A sheet of Sn2SSe (space group Amm2) (3 layers) was studied in r2SCAN+rVV10, where its electron band mass equals 0.97 m_0.
Within vdW-DF-cx, Ga replacing C in rhombohedral CaCdC2O6 (space group R-3, rhombohedral) (1 in 8) (remark: doubtful: it includes the strain energy of another functional's geometry) is found to have an energy of substitution of 2.62 eV.
Within r²SCAN, hexagonal intermetallic HfWFe4 (space group P6_3mc, hexagonal) is found to have a net magnetization of 1.36 μB/atom.
A (11-20)-oriented surface of rhombohedral LaCo2Ge (lanthanum cobalt germanide) (space group R-3m, rhombohedral) (6.1 Å film) was studied in r²SCAN, where its surface formation energy equals 1.41 J m⁻².
WMoO6 (space group Pmn21) was studied in r2SCAN+rVV10, where its lowest zone-center optical phonon frequency (negative if imaginary) equals 41.41 cm^-1.
Within GGA-PBE, the (100) surface of η2-AlCu (space group C2/m) (15.9 Å film) is found to have a surface formation energy of 1.50 J m⁻².
A neutral Nb interstitial in LaYNb2O8 (space group C2) (24-atom cell) was studied in GGA-PBE, where its total spin magnetic moment of the cell equals 1 μ_B and its maximum atom-resolved spin moment equals 0.343 μ_B.
Within GGA-PBE, a 2D slab of Al2SeS is found to have a lattice parameter a of 3.678 Å, an average nearest-neighbour interatomic distance of 2.400 Å, a thickness between the outermost atoms of 4.822 Å and an average distance from Al to its 4 nearest neighbors of 2.448 Å.
Within Stillinger-Weber (force field), triclinic Cd8ZnHg3S2Se10 (space group P1, triclinic) is found to have an average volume per atom of 26.9 A^3/atom.
tetragonal intermetallic Mg6AgIn (space group P4/mmm, tetragonal) was studied in GGA-PBE, where its DOS within ~0.4 eV of EF equals 0.393 states/eV per atom.
Fe2PdCo3Ni3 (space group P31m) was studied in EAM (force field), where its average volume per atom equals 11.7 A^3/atom.
Within TPSS, cubic Pb2FeTaO6 (lead iron tantalum oxide) (space group Fm-3m, cubic) (remark: not the ground state) is found to have a calculated largest energy gap near the Fermi level of 0.408 eV and a calculated E_LUMO − E_HOMO of 0.408 eV.
Within PBE+SOC, a (100) surface slab of intermetallic W3Mo2 (about 13 Å thick ({211} on the underlying cubic axes)) is found to have a DOS within ~0.2 eV of EF of 0.731 states/eV per atom.
Within GGA-PBE, TiCoPtAl (space group Pmmm) is found to have a heat of formation of -0.68 eV atom⁻¹.
A neutral Si vacancy defect (site 3 of 7) in monoclinic GeSi7 (space group Pm, monoclinic) (32-atom cell, Ge-rich) was studied in r²SCAN, where its formation enthalpy equals 3.71 eV.
A (11-20)-oriented surface of rhombohedral CaZnO2 (calcium zinc oxide) (space group R-3m, rhombohedral) (8.0 Å film) was studied in HSE03, where its calculated bandgap equals 2.51 eV.